Simulation summary

Compound  Functional  Remark  Refractive index n at λ = 633 nm
amorphous Zn0.41Sn0.4Zr0.19O1.59  r2SCAN with HSE06's shift  a learned potential made the glass  2.064